Simulation summary

DFT (LDA) gives perovskite PbTiO3 with 1 Zr for Ti in 8 formula units (stress-free, space group P4mm, pseudocubic axes a ≤ b ≤ c, single domain at 0 K and fixed strain) (remark: the same calculation in r2SCAN+rVV10 missed its lab check; functionals give different forms of the perovskite cell; the cell is polar, so this may be a frozen ferroelectric's response) a permittivity between fields of ±1 MV/cm (along b) of 183, a polarization induced by 1 MV/cm (along b) of 16.13 μC/cm² and an energy density stored at 1 MV/cm (along b) of 7.78 J/cm³.
DFT (r2SCAN) predicts that an O atom (of a hydroxyl; neighbours In at 2.11 Å (which has 5 O), In at 2.18 Å (5 O), In at 2.27 Å (6 O); H at 0.995 Å; 0.99 Å from the defect) at interstitial H (charge -1; as a hydroxyl; nearest metals Ga at 2.3 Å, Ga at 2.6 Å, In at 2.6 Å, Ga at 2.7 Å and In at 2.7 Å) in amorphous indium-gallium oxide (1:1 In:Ga) (remark: such values missed their lab check; a learned potential made the glass; metals trap two of the electrons, and in HSE06 such forms are almost never as stable as charge +1; includes a lasting rearrangement of the glass) has a quadrupole coupling C_Q of ¹⁷O of -3.82 MHz and a field-gradient asymmetry η of 0.80.
DFT (r2SCAN) predicts that an O atom (bonded to 3 In and 1 Zn; 3.69 Å from the defect) at interstitial H (charge +1; as a hydroxyl; nearest metals Ga at 2.3 Å, In at 2.5 Å, Ga at 2.8 Å, In at 2.9 Å and Zn at 3.0 Å) in In-Ga-Zn oxide (amorphous, 5:1:3 metal atomic ratio) (remark: such values missed their lab check; a learned potential made the glass; includes a lasting rearrangement of the glass) has a quadrupole coupling C_Q of ¹⁷O of 2.46 MHz and a field-gradient asymmetry η of 0.46.
DD-PBE0 on HSE06 geometries gives a molybdenum-on-aluminum substitution (Mo_Al) in alpha-aluminium oxide (R3̄c) (charge 0, spin 3/2, about C3 symmetry, nucleus: Al with 6 O at 1.84 to 1.97 Å, 2.84 Å from the atom with the most spin, mean of 3 alike) a quadrupole coupling eQVzz/h of ²⁷Al of -1.93 MHz and a net spin on the atom (in its Voronoi cell) of 0.004 electrons.
r²SCAN+rVV10 gives the reaction Ti-O + H2S → Ti-SH + H-O of one molecule with one Ti-O bond in amorphous phase of TiO₂ (single typical site: bond length 2.17 Å, Ti under attack with 6 O neighbors, departing O with 3 Ti neighbors and angles to the bond of 102° and 112°) (remark: barely checked against measurements; a learned potential made the glass; other bonds change too; probably about 0.2 eV too low, to judge by coupled cluster on molecules; the search is unsure in glasses with a metal; the attacked bond doesn't fully break; includes a lasting rearrangement of the glass) a transition-state energy (relative to the free gas and the empty glass) of 3.70 eV.
PBE0-D4//rev-vdW-DF2 gives gaseous GaC9H21S3 in the saturated vapor over solid Ga2(C3H7S)6 (C3H7S has SMILES CC(C)[S-]) (molecular crystal, space group P1̄, Z = 1 per primitive cell, hypothetical packing taken from the Al analogue, ordered model of a disordered crystal) (remark: the same calculation in rev-vdW-DF2 missed its lab check on differences between like compounds; melting and decomposition are ignored; this method overstates metal-organics' vapor pressures, on average over tenfold) a mole fraction (at the temperature where the vapor pressure is 1 Torr) of 0.026.
r²SCAN with half a core hole gives an O atom (neighbours In at 2.09 Å (which has 6 O), In at 2.19 Å (6 O), In at 2.20 Å (6 O), In at 2.30 Å (5 O); 2.88 Å from the defect) at an O vacancy (charge +2; the missing O was bonded to 4 In; nearest metals In at 1.8 Å, In at 2.3 Å, In at 2.5 Å, In at 2.8 Å and Ga at 3.5 Å) in amorphous In-Ga oxide (In:Ga = 2:1) (1 eV broadening, energy scale calibrated to ZnO's measured peak) (remark: not checked against measurements; a learned potential made the glass; includes a lasting rearrangement of the glass) a peak cross-section of the O K-edge absorption (1st of 4 peaks) of 1.15 Mb, a peak cross-section of the O K-edge absorption (2nd of 4 peaks) of 1.13 Mb, a peak cross-section of the O K-edge absorption (3rd of 4 peaks) of 0.68 Mb and a peak cross-section of the O K-edge absorption (4th of 4 peaks) of 0.46 Mb.
G0W0@ωB97X-D3(BJ)//ωB97X-D3(BJ) predicts that gaseous CoCl(tmeda) (name: chloro(tetramethylethylenediamine)cobalt) (remark: not checked against measurements) has a binding energy of occupied level 7 (counted from the highest, with levels of like energy grouped) of 7.5 eV, a binding energy of occupied level 8 (counted from the highest, with levels of like energy grouped) of 8.1 eV, a binding energy of occupied level 9 (counted from the highest, with levels of like energy grouped) of 9.3 eV, a binding energy of occupied level 10 (counted from the highest, with levels of like energy grouped) of 9.3 eV, a binding energy of occupied level 11 (counted from the highest, with levels of like energy grouped) of 9.5 eV and a binding energy of occupied level 12 (counted from the highest, with levels of like energy grouped) of 9.6 eV.